Calculated properties

r²SCAN+rVV10 shifted to the HSE06 gap run on Rb5AuO2S (P4/mmm) finished: refractive index at long wavelengths = 1.76, electronic permittivity = 3.10, refractive index at 589 nm = 1.82, birefringence at long wavelengths = 0.095, birefringence at 589 nm = 0.124, onset of direct absorption at 1 per μm = 3.04 eV
r²SCAN run on Mg2Ga4Sn (P-1) finished: electrons per atom (filled shells, Sn 5p) = 2.7, band centre from the Fermi level (filled shells, Sn 5p) = -2.87 eV
r²SCAN+rVV10 run on SrTe2 (I4/mcm) finished: mean Bader charge (Sr) = 1.47 e, mean Bader charge (Te) = -0.73 e
r²SCAN run on Ra4La2RuSbO12 (R-3m) finished: mean Bader charge (Ra) = 1.62 e, mean Bader charge (La) = 2.08 e, mean Bader charge (Ru) = 2.13 e, mean Bader charge (Sb) = 3.02 e, mean Bader charge (O) = -1.32 e